Computed values

We ran PBEsol on BaLi2P2 (Fmmm) and found that its G_VRH is 42.16 GPa, its isotropic Young's modulus in the Voigt–Reuss–Hill (VRH) scheme is 97.47 GPa, its ν_VRH is 0.156, its polycrystalline longitudinal elastic wave velocity vl is 5.343 km/s, its polycrystalline shear wave velocity is 3.412 km/s and its θD from the mean sound velocity is 414.4 K.

When AlGaSc2N4 (C2/m) is calculated with MACE-MPA-0 (machine-learned potential), the G_VRH is 117.9 GPa, the isotropic Young's modulus in the Voigt–Reuss–Hill (VRH) scheme is 298.6 GPa, the ν_VRH is 0.266, the polycrystalline longitudinal elastic wave velocity vl is 8.681 km/s, the polycrystalline shear wave velocity is 4.901 km/s and the θD from the mean sound velocity is 747.0 K.

We ran PBEsol on CoRaN3 (C2/m) and found that its G_VRH is 11.81 GPa, its isotropic Young's modulus in the Voigt–Reuss–Hill (VRH) scheme is 32.47 GPa, its ν_VRH is 0.375, its polycrystalline longitudinal elastic wave velocity vl is 3.225 km/s, its polycrystalline shear wave velocity is 1.444 km/s and its θD from the mean sound velocity is 181.2 K.

When Al2Ni2Co (I4/mmm) is calculated with EAM (force field) (remark: doubtful: it relaxed to a cell whose proportions differ from the given one's by over 8%), the G_VRH is 89.05 GPa, the isotropic Young's modulus in the Voigt–Reuss–Hill (VRH) scheme is 236.5 GPa, the elastic stiffness constant C11 is 269.8 GPa, the elastic stiffness constant C12 is 217.8 GPa, the elastic stiffness constant C13 is 179.4 GPa and the elastic stiffness constant C33 is 377.8 GPa.

When Pt2CoZr (I4/mmm) is calculated with EAM (force field), the G_VRH is 35.79 GPa, the isotropic Young's modulus in the Voigt–Reuss–Hill (VRH) scheme is 100.7 GPa, the elastic stiffness constant C11 is 223.8 GPa, the elastic stiffness constant C12 is 199.3 GPa, the elastic stiffness constant C13 is 159.6 GPa and the elastic stiffness constant C33 is 181.8 GPa.

When BSi2P (I-42d) is calculated with HSE06, the G_VRH is 106.3 GPa, the isotropic Young's modulus in the Voigt–Reuss–Hill (VRH) scheme is 250.2 GPa, the elastic stiffness constant C11 is 238.7 GPa, the elastic stiffness constant C12 is 74.97 GPa, the elastic stiffness constant C13 is 73.83 GPa and the elastic stiffness constant C33 is 236.6 GPa.

When Hg2Mg2TeSe3 (Pm) is calculated with PBEsol, the G_VRH is 13.81 GPa, the isotropic Young's modulus in the Voigt–Reuss–Hill (VRH) scheme is 37.57 GPa, the frequency of the highest optical mode at Γ in the computed cell is 286.2 cm⁻¹, the excess enthalpy over a mechanical mixture of Pmn21 MgHgTe2 and Pmn21 MgHgSe2 is 26.37 meV/atom, the ν_VRH is 0.361 and the polycrystalline longitudinal elastic wave velocity vl is 3.303 km/s.

We ran PET-OMAD-S (machine-learned potential) on Ti5WRu4 (P4/mmm) and found that its G_VRH is 87.16 GPa, its isotropic Young's modulus in the Voigt–Reuss–Hill (VRH) scheme is 228.5 GPa, its elastic stiffness constant C11 is 357.1 GPa, its elastic stiffness constant C12 is 128.9 GPa, its elastic stiffness constant C13 is 120.3 GPa and its elastic stiffness constant C33 is 360.0 GPa.

We ran MACE-MPA-0 (machine-learned potential) on Pt3Rh3IrFe2 (Cm) (remark: not the ground state) and found that its G_VRH is 118.0 GPa, its isotropic Young's modulus in the Voigt–Reuss–Hill (VRH) scheme is 306.4 GPa, its frequency of the highest optical mode at Γ in the computed cell is 204.5 cm⁻¹, its excess enthalpy over a mechanical mixture of C2/m Fe2Ir4Pt3 and C2/m Fe2Rh4Pt3 is -7.370 meV/atom, its ν_VRH is 0.298 and its polycrystalline longitudinal elastic wave velocity vl is 5.157 km/s.

When Sn6V6La (P6/mmm) is calculated with SevenNet-l3i5 (machine-learned potential), the G_VRH is 52.19 GPa, the isotropic Young's modulus in the Voigt–Reuss–Hill (VRH) scheme is 137.0 GPa, the elastic stiffness constant C11 is 181.7 GPa, the elastic stiffness constant C12 is 94.57 GPa, the elastic stiffness constant C13 is 73.28 GPa and the elastic stiffness constant C33 is 253.0 GPa.

When Ba2CaPbSe4 (P2/m) is calculated with MACE-MPA-0 (machine-learned potential), the G_VRH is 23.72 GPa, the isotropic Young's modulus in the Voigt–Reuss–Hill (VRH) scheme is 59.58 GPa, the frequency of the highest optical mode at Γ in the computed cell is 167.1 cm⁻¹, the ν_VRH is 0.256, the polycrystalline longitudinal elastic wave velocity vl is 3.687 km/s and the polycrystalline shear wave velocity is 2.112 km/s.

When SrBa3Se3Te (Immm) is calculated with PET-OMAD-S (machine-learned potential), the G_VRH is 20.32 GPa, the isotropic Young's modulus in the Voigt–Reuss–Hill (VRH) scheme is 51.47 GPa, the frequency of the highest optical mode at Γ in the computed cell is 141.0 cm⁻¹, the excess enthalpy over a mechanical mixture of I4/mmm Ba4Se3Te and I4/mmm Sr4Se3Te is 10.30 meV/atom, the ν_VRH is 0.266 and the polycrystalline longitudinal elastic wave velocity vl is 3.563 km/s.

When Ni5Mo (P-62m) is calculated with EAM (force field), the G_VRH is 48.51 GPa, the isotropic Young's modulus in the Voigt–Reuss–Hill (VRH) scheme is 131.4 GPa, the elastic stiffness constant C11 is 245.6 GPa, the elastic stiffness constant C12 is 160.0 GPa, the elastic stiffness constant C13 is 73.93 GPa and the elastic stiffness constant C33 is 258.4 GPa.

We ran HSE06 on CaSrBa2S4 (Cmmm) and found that its G_VRH is 29.97 GPa, its isotropic Young's modulus in the Voigt–Reuss–Hill (VRH) scheme is 74.55 GPa, its excess enthalpy over a mechanical mixture of Cmmm Sr3CaS4 and Cmmm Ba3CaS4 is 35.19 meV/atom, its ν_VRH is 0.244, its polycrystalline longitudinal elastic wave velocity vl is 4.860 km/s and its polycrystalline shear wave velocity is 2.829 km/s.

We ran MACE-MPA-0 (machine-learned potential) on Mg2Sc6O (Fm-3m) and found that its G_VRH is 31.41 GPa, its isotropic Young's modulus in the Voigt–Reuss–Hill (VRH) scheme is 82.13 GPa, its elastic stiffness constant C11 is 86.48 GPa, its elastic stiffness constant C12 is 63.25 GPa, its elastic stiffness constant C44 is 59.53 GPa and its ν_VRH is 0.307.

We ran PET-OMat-S (machine-learned potential) on HfVAu4 (P4/mmm) and found that its G_VRH is 47.59 GPa, its isotropic Young's modulus in the Voigt–Reuss–Hill (VRH) scheme is 128.1 GPa, its elastic stiffness constant C11 is 161.1 GPa, its elastic stiffness constant C12 is 138.5 GPa, its elastic stiffness constant C13 is 102.9 GPa and its elastic stiffness constant C33 is 239.3 GPa.